First-principles data

compound & space group & case & method & remark & result \\
\hline
α-quartz SiO$_{2}$ & P3$_{2}$21, trigonal & substitutional tin impurity at the silicon site adjacent to a substitutional gallium impurity at the silicon site, minimum-energy configuration at every charge state & HSE06 hybrid DFT & not checked against measurements & relaxation volume (charge 0) 18.6 Å³ \\
bare amorphous InGaZnO4 & - & one impact of a neutral 5 eV H atom, incident along the normal, aimed at a point 0.1 Å from the highest In atom, on a line that passes 1.69 Å from O at the top and 0.10 Å from In 1.2 Å below the top, slab at 0 K, depths below the host's highest atom, negative above it & r2SCAN molecular dynamics & one trajectory, not a mean; a learned potential made the glass & distance from the projectile to its nearest atom (at 0.3 fs) 2.86 Å; distance from the projectile to its nearest atom (at 2.3 fs) 2.39 Å; distance from the projectile to its nearest atom (at 4.3 fs) 1.99 Å; distance from the projectile to its nearest atom (at 6.4 fs) 1.60 Å; distance from the projectile to its nearest atom (at 8.6 fs) 1.18 Å; distance from the projectile to its nearest atom (at 10.2 fs) 1.40 Å \\